BaBS₃ (P1, triclinic) by DFT-r2SCAN => heat of formation -1.28 eV per atom